{"compound": "CH3NH dissociation into CH3 and NH on the Ni-terminated (100) surface of δ-Ni2Si (lattice axes b < a < c)", "method": "r2SCAN+rVV10//rev-vdW-DF2", "remark": "the same calculation in rev-vdW-DF2 missed its lab check", "activation barrier relative to the adsorbed reactant [eV]": 1.70}
{"compound": "HCN* → CN* + H* on the Al-terminated Al3Ta(110) surface", "method": "RPBE//rev-vdW-DF2", "activation barrier relative to the adsorbed reactant [eV]": 1.07, "transition-state level on the energy profile, with the gas-phase reactant as zero [eV]": 0.49}
{"compound": "NH2(ads) → NH(ads) + H(ads) on Al-terminated θ-phase CuAl2(001)", "method": "r2SCAN+rVV10//rev-vdW-DF2", "remark": "the same calculation in rev-vdW-DF2 missed its lab check", "activation barrier relative to the adsorbed reactant [eV]": 1.42}
{"compound": "the reaction SiHI2* → SiI2* + H* on Si-terminated NbSi2(10-12)", "method": "RPBE//rev-vdW-DF2", "activation barrier relative to the adsorbed reactant [eV]": 0.22}
{"compound": "reaction Ru(acac)2(CO)2* → Ru(acac)(CO)2* + acac* on Ru(0001) precovered with 1.9 acac per nm²", "system": "1.59 nm² cell, acac: acetylacetonate", "method": "r2SCAN+rVV10//rev-vdW-DF2", "remark": "the same calculation in rev-vdW-DF2 missed its lab check on clean surfaces' barriers; a lower path may have been missed; DFT didn't follow the whole path", "activation barrier relative to the adsorbed reactant [eV]": 1.09}
{"compound": "CH3CH2CHC* → CH3CHCHC* + H* on the Al-terminated RuAl(100) surface", "method": "r2SCAN+rVV10//rev-vdW-DF2", "remark": "the same calculation in rev-vdW-DF2 missed its lab check", "activation barrier relative to the adsorbed reactant [eV]": 1.31}
{"compound": "the reaction Mo(CH2CHCHCH2)(CH2CHCHCH)* → Mo(CH2CHCHCH2)* + CH2CHCHCH* on Mo(110)", "method": "optB88-vdW//rev-vdW-DF2", "remark": "the same calculation in rev-vdW-DF2 missed its lab check", "activation barrier relative to the adsorbed reactant [eV]": 0.87}
{"compound": "the reaction IrF5* → IrF4* + F* on Si-terminated IrSi(011) (axes b < a < c)", "method": "optB88-vdW//rev-vdW-DF2", "remark": "the same calculation in rev-vdW-DF2 missed its lab check", "activation barrier relative to the adsorbed reactant [eV]": 0.17}
{"compound": "the reaction SiBr2N(CH3)2* → N(CH3)2* + SiBr2* on Si-terminated C54-TiSi2(111)", "method": "rev-vdW-DF2", "remark": "this method missed its lab check", "activation barrier relative to the adsorbed reactant [eV]": 0.66}
{"compound": "reaction Rh(C2H4)2(Cp)* → Rh(C2H4)(Cp)* + C2H4* on Al/Rh-terminated RhAl(110)", "method": "rev-vdW-DF2", "remark": "this method missed its lab check; only an estimate, as no saddle converged", "activation barrier relative to the adsorbed reactant [eV]": 1.46, "transition-state level on the energy profile, with the gas-phase reactant as zero [eV]": 0.68}
{"compound": "CH3N(CH3)CH2CHN(CH3)CH3* → CH3N(CH3)CH2CHN(CH2)CH3* + H* on Al/Co-terminated CoAl(110)", "method": "optB88-vdW//rev-vdW-DF2", "remark": "the same calculation in rev-vdW-DF2 missed its lab check", "activation barrier relative to the adsorbed reactant [eV]": 0.49}
{"compound": "N(CH3)2* → CH3NCH2* + H* on the Al-terminated Al3Ti(110) surface", "method": "optB88-vdW//rev-vdW-DF2", "remark": "the same calculation in rev-vdW-DF2 missed its lab check", "activation barrier relative to the adsorbed reactant [eV]": 1.31}
{"compound": "CoH(PF3)2* dissociation into CoH(PF3)* and PF3* on Co(0001)", "method": "optB88-vdW//rev-vdW-DF2", "remark": "the same calculation in rev-vdW-DF2 missed its lab check; an earlier saddle may be higher; the saddle is mainly another motion than the bond's breaking", "activation barrier relative to the adsorbed reactant [eV]": 0.43}
{"compound": "reaction cyclo[C(CH2CH3)CH2CH2CHCH]* → EtCpH* + H* on Ni(111)", "system": "EtCpH: 1-ethylcyclopentadiene", "method": "rev-vdW-DF2", "remark": "this method missed its lab check", "activation barrier relative to the adsorbed reactant [eV]": 0.35}
{"compound": "the reaction cyclo[C(CH3)CH2CH2CHCH]* → MeCpH* + H* on Rh(211)", "system": "MeCpH: 1-methylcyclopentadiene", "method": "r2SCAN+rVV10//rev-vdW-DF2", "remark": "the same calculation in rev-vdW-DF2 missed its lab check; the slab's lower magnetic state isn't used", "activation barrier relative to the adsorbed reactant [eV]": 0.16}
{"compound": "O2* → 2 O* on Ir(111)", "method": "optB88-vdW//rev-vdW-DF2", "remark": "the same calculation in rev-vdW-DF2 missed its lab check", "activation barrier relative to the adsorbed reactant [eV]": 0.10, "transition-state level on the energy profile, with the gas-phase reactant as zero [eV]": -1.51}
{"compound": "dissociation of adsorbed CH2C(CH)OH into adsorbed CH2C(CH)O and H on Pt(111)", "method": "RPBE//rev-vdW-DF2", "activation barrier relative to the adsorbed reactant [eV]": 0.90}
{"compound": "the reaction CH3CHCH3* → CH3CCH3* + H* on N/Ti-terminated TiN(100)", "method": "RPBE//rev-vdW-DF2", "activation barrier relative to the adsorbed reactant [eV]": 1.84}
{"compound": "splitting of surface-bound Ta(CH3O)(NH3) into surface-bound Ta(CH3O) and NH3 on the nitrogen-terminated (10-11) face of the epsilon phase of TaN", "method": "optB88-vdW//rev-vdW-DF2", "remark": "the same calculation in rev-vdW-DF2 missed its lab check", "activation barrier relative to the adsorbed reactant [eV]": 0.64}
{"compound": "loss of one H atom from adsorbed CH2C to the surface, forming CHC* and H*, on Si-terminated WSi2(112) in the tetragonal phase", "method": "rev-vdW-DF2", "remark": "this method missed its lab check; the surface itself rearranges", "activation barrier relative to the adsorbed reactant [eV]": 1.05}
{"compound": "the reaction Al(CH3CH(CH2)CH3)3F* → Al(CH3CH(CH2)CH3)2F* + CH3CH(CH2)CH3* on Al/Ir-terminated IrAl(110)", "method": "optB88-vdW//rev-vdW-DF2", "remark": "the same calculation in rev-vdW-DF2 missed its lab check; a bond is so stretched that an adsorbate may be little more than its pieces; the barrier may be far too high, as the path may not begin at the reactant's lowest pose; the path may not begin at the reactant's pose", "activation barrier relative to the adsorbed reactant [eV]": 0.72}
{"compound": "surface reaction SiClN(C(CH3)(NCH(CH3)2))(CH(CH3)2)(ads) → SiN(C(CH3)(NCH(CH3)2))(CH(CH3)2)(ads) + Cl(ads) on CoSi(100) with Co/Si termination", "method": "rev-vdW-DF2", "remark": "this method missed its lab check", "activation barrier relative to the adsorbed reactant [eV]": 0.32}
{"compound": "SiHI3* → SiI3* + H* on Ru/Si-terminated RuSi(110) with the CsCl structure", "method": "r2SCAN+rVV10//rev-vdW-DF2", "remark": "the same calculation in rev-vdW-DF2 missed its lab check; the path may rise further; it probably has a faster way to split; only an estimate, as no saddle converged", "activation barrier relative to the adsorbed reactant [eV]": 0.30, "transition-state level on the energy profile, with the gas-phase reactant as zero [eV]": -0.95}
{"compound": "reaction ScCp2Cl* → Sc(cyclo[CCHCHCHCH])CpCl* + H* on Al/Sc-terminated Al3Sc(111)", "method": "r2SCAN+rVV10//rev-vdW-DF2", "remark": "the same calculation in rev-vdW-DF2 missed its lab check", "activation barrier relative to the adsorbed reactant [eV]": 0.58, "transition-state level on the energy profile, with the gas-phase reactant as zero [eV]": -0.83}
{"compound": "the reaction SiH3Br* → SiH2Br* + H* on Si-terminated TiSi(210) (axes b < c < a)", "method": "optB88-vdW//rev-vdW-DF2", "remark": "the same calculation in rev-vdW-DF2 missed its lab check; it probably has a faster way to split", "activation barrier relative to the adsorbed reactant [eV]": 0.19, "transition-state level on the energy profile, with the gas-phase reactant as zero [eV]": -1.31}
{"compound": "conversion of the ring species cyclo[C(CCH3)CCCHCH]* to cyclo[C(CCH2)CCCHCH]* with release of H* onto Ni/Si-terminated NiSi(111)", "method": "r2SCAN+rVV10//rev-vdW-DF2", "remark": "the same calculation in rev-vdW-DF2 missed its lab check", "activation barrier relative to the adsorbed reactant [eV]": 0.94}